DFT results

r2SCAN predicts that Ag2Co3La8 (space group P2/m) has a mean Bader charge on lanthanum atoms of 0.99 e, a mean Bader charge on cobalt atoms of -1.63 e and a mean Bader charge on silver atoms of -1.50 e.

r2SCAN predicts that NSc2Si2Y2 (space group I4/mmm) has a mean Bader charge on yttrium atoms of 1.66 e, a mean Bader charge on scandium atoms of 1.59 e, a mean Bader charge on silicon atoms of -2.28 e and a mean Bader charge on nitrogen atoms of -1.94 e.

r2SCAN predicts that CoRhTi2 (space group P4/mmm) has a mean Bader charge on titanium atoms of 1.38 e, a mean Bader charge on cobalt atoms of -1.00 e and a mean Bader charge on rhodium atoms of -1.76 e.

r²SCAN+rVV10 predicts that C12H14N2 (space group P21) has a mean Bader charge on carbon atoms of 0.05 e, a mean Bader charge on hydrogen atoms of 0.07 e and a mean Bader charge on nitrogen atoms of -0.84 e.

r2SCAN predicts that Cu8NO11 (space group Fmm2) has a mean Bader charge on copper atoms of 1.16 e, a mean Bader charge on nitrogen atoms of 0.88 e and a mean Bader charge on oxygen atoms of -0.92 e.

r²SCAN+rVV10 predicts that CNbTaTe2 (space group P3m1) has a mean Bader charge on tantalum atoms of 1.60 e, a mean Bader charge on niobium atoms of 1.44 e, a mean Bader charge on carbon atoms of -1.95 e and a mean Bader charge on tellurium atoms of -0.55 e.

r²SCAN+rVV10 gives C14H12Cl2N2O2Os (space group C2/c) a mean Bader charge on nitrogen atoms of -1.33 e, a mean Bader charge on hydrogen atoms of 0.08 e, a mean Bader charge on osmium atoms of 1.38 e, a mean Bader charge on carbon atoms of 0.28 e, a mean Bader charge on oxygen atoms of -1.21 e and a mean Bader charge on chlorine atoms of -0.58 e.

r2SCAN predicts that Ag4Pd2Sr3 (space group C2/m) has a mean Bader charge on strontium atoms of 1.40 e, a mean Bader charge on palladium atoms of -0.95 e and a mean Bader charge on silver atoms of -0.58 e.

r²SCAN+rVV10 gives K3Pu2S6Y (space group C2/m) a mean Bader charge on potassium atoms of 0.80 e, a mean Bader charge on yttrium atoms of 2.03 e, a mean Bader charge on plutonium atoms of 1.83 e and a mean Bader charge on sulfur atoms of -1.35 e.

r²SCAN+rVV10 predicts that BrCsFH (space group Pm) has a mean Bader charge on cesium atoms of 0.88 e, a mean Bader charge on hydrogen atoms of 0.67 e, a mean Bader charge on bromine atoms of -0.75 e and a mean Bader charge on fluorine atoms of -0.80 e.

r²SCAN+rVV10 predicts that AlBi3Te6 (space group Cmc21) has a mean Bader charge on bismuth atoms of 0.85 e, a mean Bader charge on aluminum atoms of 1.97 e and a mean Bader charge on tellurium atoms of -0.75 e.

r2SCAN gives As2BaPt2 (space group P21/m) a mean Bader charge on barium atoms of 1.32 e, a mean Bader charge on platinum atoms of -0.61 e and a mean Bader charge on arsenic atoms of -0.05 e.

r²SCAN+U predicts that Ag4NiO6Te (space group P-1) has a mean Bader charge on silver atoms of 0.58 e, a mean Bader charge on nickel atoms of 1.35 e, a mean Bader charge on tellurium atoms of 3.36 e and a mean Bader charge on oxygen atoms of -1.17 e.

r2SCAN gives Ag2Sn7Sr3 (space group P2/m) a mean Bader charge on strontium atoms of 1.38 e, a mean Bader charge on silver atoms of -0.60 e and a mean Bader charge on tin atoms of -0.42 e.

r2SCAN gives InO4Ta (space group Cmmm) a mean Bader charge on indium atoms of 2.04 e, a mean Bader charge on tantalum atoms of 3.05 e and a mean Bader charge on oxygen atoms of -1.27 e.

r2SCAN predicts that Pt9Y2Zr (space group P4/mmm) has a mean Bader charge on yttrium atoms of 1.80 e, a mean Bader charge on zirconium atoms of 1.96 e and a mean Bader charge on platinum atoms of -0.62 e.

r2SCAN predicts that TiRh3 (space group P63/mmc) has a mean Bader charge on titanium atoms of 1.56 e and a mean Bader charge on rhodium atoms of -0.52 e.

r²SCAN+rVV10 gives BrCuGa2Se3 (space group Cm) a mean Bader charge on copper atoms of 0.44 e, a mean Bader charge on gallium atoms of 1.10 e, a mean Bader charge on selenium atoms of -0.71 e and a mean Bader charge on bromine atoms of -0.50 e.

r2SCAN predicts that Ge8Na15PSn (space group Cmcm) has a mean Bader charge on sodium atoms of 0.79 e, a mean Bader charge on tin atoms of -2.65 e, a mean Bader charge on germanium atoms of -0.86 e and a mean Bader charge on phosphorus atoms of -2.23 e.

r2SCAN predicts that Ag3AlGa6 (space group P-3m1) has a mean Bader charge on silver atoms of -0.16 e, a mean Bader charge on gallium atoms of -0.07 e and a mean Bader charge on aluminum atoms of 0.90 e.

r2SCAN predicts that Ca4SiN4 (space group P21/c) has a mean Bader charge on calcium atoms of 1.43 e, a mean Bader charge on silicon atoms of 3.05 e and a mean Bader charge on nitrogen atoms of -2.19 e.

r²SCAN+rVV10 predicts that C6H17NO2P2 (space group P-1) has a mean Bader charge on carbon atoms of -0.62 e, a mean Bader charge on hydrogen atoms of 0.09 e, a mean Bader charge on phosphorus atoms of 3.21 e, a mean Bader charge on oxygen atoms of -1.54 e and a mean Bader charge on nitrogen atoms of -1.08 e.

r2SCAN predicts that Ge2SbY5 (space group I4/mcm) has a mean Bader charge on yttrium atoms of 1.38 e, a mean Bader charge on germanium atoms of -2.18 e and a mean Bader charge on antimony atoms of -2.20 e.

r²SCAN+U predicts that Cu2NiO24P6Ti3 (space group P1) has a mean Bader charge on copper atoms of 1.39 e, a mean Bader charge on nickel atoms of 1.47 e, a mean Bader charge on titanium atoms of 2.48 e, a mean Bader charge on phosphorus atoms of 3.90 e and a mean Bader charge on oxygen atoms of -1.46 e.